Calculated properties

AgBaI<sub>3</sub> (No. 12); DFT (PBEsol); mean electronic relative permittivity 4.713; long-wavelength refractive index (mean over directions) 2.171